DFT results

compound	symmetry	method	result
TlNi2S2	I4/mmm	DFT (PBEsol)	mass per unit volume 7.40 g cm⁻³; energy relative to competing phases 46 meV atom⁻¹; density of states at the Fermi level 0.86 per eV per atom
tetragonal TaMo2	I4/mmm, tetragonal	DFT (r2SCAN)	mass per unit volume 12.64 g cm⁻³; energy relative to competing phases -7 meV atom⁻¹; cohesive energy of the solid 6.59 eV atom⁻¹; density of states at the Fermi level 0.37 per eV per atom
NaLa2TaO6	P21/c	DFT (r2SCAN)	mass per unit volume 6.91 g cm⁻³; energy relative to competing phases -5 meV atom⁻¹; cohesive energy of the solid 6.75 eV atom⁻¹
Pb8Te	R-3m	DFT (r2SCAN)	mass per unit volume 10.58 g cm⁻³; energy relative to competing phases 136 meV atom⁻¹; cohesive energy of the solid 2.73 eV atom⁻¹; density of states at the Fermi level 0.53 per eV per atom
triclinic YFeW2O8	P-1, triclinic	r²SCAN+U	mass per unit volume 7.37 g cm⁻³; energy relative to competing phases 32 meV atom⁻¹
monoclinic Sr(SH)I	P2_1/m, monoclinic	r²SCAN+rVV10	mass per unit volume 3.73 g cm⁻³; energy relative to competing phases 13 meV atom⁻¹; cohesive energy of the solid 3.61 eV atom⁻¹
orthorhombic Ca4N2S	Cmcm, orthorhombic	r²SCAN+rVV10	mass per unit volume 2.79 g cm⁻³; energy relative to competing phases 12 meV atom⁻¹; cohesive energy of the solid 4.49 eV atom⁻¹
monoclinic Ca2Si5N8	Cc, monoclinic	DFT (r2SCAN)	mass per unit volume 3.07 g cm⁻³; energy relative to competing phases -38 meV atom⁻¹; cohesive energy of the solid 5.80 eV atom⁻¹
trigonal SrIr2P2	P3_221, trigonal	DFT (r2SCAN)	mass per unit volume 9.55 g cm⁻³; energy relative to competing phases -101 meV atom⁻¹; cohesive energy of the solid 5.59 eV atom⁻¹
tetragonal Al2GeSe	I-42d, tetragonal	DFT (r2SCAN)	mass per unit volume 3.60 g cm⁻³; energy relative to competing phases 13 meV atom⁻¹; cohesive energy of the solid 3.83 eV atom⁻¹
tetragonal FePd6Bi	P4/mmm, tetragonal	DFT (r2SCAN)	mass per unit volume 11.87 g cm⁻³; energy relative to competing phases 13 meV atom⁻¹; cohesive energy of the solid 4.13 eV atom⁻¹; density of states at the Fermi level 0.38 per eV per atom
hexagonal NaBeP	P6_3/mmc, hexagonal	DFT (r2SCAN)	mass per unit volume 2.04 g cm⁻³; energy relative to competing phases -111 meV atom⁻¹; cohesive energy of the solid 3.34 eV atom⁻¹